Computed values

According to HSE, Ca23CuF48 in Cmmm, #65 has a theoretical density of 3.23 g/cc and a formation energy with respect to competing phases of 15 meV atom⁻¹.